Within r2SCAN meta-GGA, RbTmMo2O8 (C2/c) is found to have a nearest neighbours (Mo–O) of 1.75 Å, a nearest neighbours (Tm–O) of 2.24 Å and a nearest neighbours (Rb–O) of 2.77 Å.